{"compound": "K2NaLiAu4S4", "space_group": "Imm2", "method": "AM05", "remark": "doubtful: it includes the strain energy of another functional's geometry", "ΔH_mix relative to KNaAu2S2 (Amm2) and KLiAu2S2 (Amm2) [meV per atom]": -0.095}